First-principles data

| Compound | Symmetry | System | Functional | Remark | E_surf [J/m^2] |
|---|---|---|---|---|---|
| Ca₂HgAs₂ (011) | Cmc2₁, no. 36 | - | r2SCAN+rVV10 | - | 0.87 |
| W3Mn20C6 | R-3m | (0001) surface | r²SCAN | - | 1.72 |
| dicesium trisulfide (001) | Cmc2₁, no. 36 | - | r²SCAN | - | 0.16 |
| ordered Sn₀.₇₅Ge₀.₂₅ (211) | P-4m2, no. 115 | - | r²SCAN | - | 0.73 |
| CuMgInTe₃ (112) | Cm, no. 8 | - | r2SCAN+rVV10 | - | 0.48 |
| ScCuSi | Pnma | (100) surface | r²SCAN | - | 1.81 |
| Y₃GeSe₂ (010) | Immm, no. 71 | - | r²SCAN | - | 0.71 |
| Li₃PaS₄ (10-1) | P2/c, no. 13 | - | r²SCAN | - | 0.47 |
| La₃Ni₂In₇ (001) | Cmmm, no. 65 | NM calculation | r²SCAN | - | 0.99 |
| TiCu₂P (110) | I4₁/amd, no. 141 | - | r²SCAN | - | 1.49 |
| SrBe₃O₄ (0001) | P-62c, no. 190 | - | r²SCAN | - | 0.96 |
| InGeSe₃ (0001) | P-31m, no. 162 | - | r2SCAN+rVV10 | - | 0.14 |
| Ba₂LaCu₂TaO₈ (102) | P4/mmm, no. 123 | - | r²SCAN | perhaps lowered by a distortion | 1.10 |
| BaIn₄Te₇ (100) | Pmn2₁, no. 31 | - | r²SCAN | perhaps lowered by a distortion | 0.30 |
| CdSbP (121) | I2₁2₁2₁, no. 24 | - | r²SCAN | - | 0.52 |
| NbSi (210) | Pnma, no. 62 | - | r²SCAN | - | 1.31 |
| Sn2SeS | Pmc21 | (110) surface | r2SCAN+rVV10 | - | 0.38 |
| BaSrSiO4 | P21/m | (101) surface | r²SCAN | - | 0.62 |
| RbInBr₂ (0001) | R-3m, no. 166 | - | r2SCAN+rVV10 | perhaps lowered by a distortion | 0.14 |
| ordered Cd₀.₈Zn₀.₂Te (310) | I-4, no. 82 | - | r2SCAN+rVV10 | - | 0.48 |
| γ-Ti3O5 | C2/c | (112) surface | r²SCAN | - | 1.26 |
| AgCuZnGeTe₄ (123) | I-4, no. 82 | - | r2SCAN+rVV10 | - | 0.52 |
| CsSb₅Te₈ (001) | C2/m, no. 12 | - | r2SCAN+rVV10 | - | 0.30 |
| BaTe2 | I4/mcm | (100) surface | r²SCAN | - | 0.42 |